DFT results

We ran RPBE + dilute-defect thermodynamics on an aluminum vacancy in WAl₅ (P6₃22) (Al(2d) site) (remark: not checked against measurements) and found that its effective E_f of the defect in stoichiometric material at low T is 1.73 eV.